Formula & Space group & System & Theory & Remark & Highest optical phonon frequency at Γ [cm^-1] \\
\hline
NiPtH6 & R-3, rhombohedral & - & r²SCAN & without LO-TO splitting & 2097 \\
Ca3AgIn2 & P4/mmm & - & HSE & without LO-TO splitting & 182 \\
Cd4SSe3 & Pmn21 & at 1.5 GPa & r²SCAN & without LO-TO splitting & 277 \\
CsK3AuCl3 & Pm-3m, cubic & - & r²SCAN & without LO-TO splitting & 161 \\
Li2PdH6 & Fm-3m & - & GGA-PBEsol & without LO-TO splitting & 1978 \\
SiSSe & Cmmm, orthorhombic & at 4 GPa & r2SCAN+D3(BJ) & without LO-TO splitting & 612 \\
B4P2AsSb & P-4m2, tetragonal & - & GFN1-xTB (tight binding) & without LO-TO splitting & 749 \\
Hg2Cu3S5 & R3m, rhombohedral & - & r²SCAN & without LO-TO splitting & 319 \\
CsVS2 & C2/c & on the lattice of CsVSe2 & r²SCAN & without LO-TO splitting & 422 \\
TaPd & P4/nmm, tetragonal & -1.6% uniaxial deformation along [100] & HSE & without LO-TO splitting & 206 \\
Cs2PtCl2Br2 & Pmm2 & -3% biaxial strain in the (001) plane, other dimensions held & HISS & without LO-TO splitting & 318 \\
FeCoNi & I4mm, tetragonal & - & r²SCAN & without LO-TO splitting & 279 \\
Mo2N (dimolybdenum nitride) & R-3m, rhombohedral & - & HSE & without LO-TO splitting & 665 \\
Ca2HfZrP4 & P2/m, monoclinic & - & PET-OMat-S (machine-learned potential) & without LO-TO splitting & 322 \\
CsBeSb & P-6m2, hexagonal & - & PET-OMAD-S (machine-learned potential) & without LO-TO splitting & 479 \\
Ba2SrAg & P4mm, tetragonal & - & PET-OMAD-S (machine-learned potential) & without LO-TO splitting & 99 \\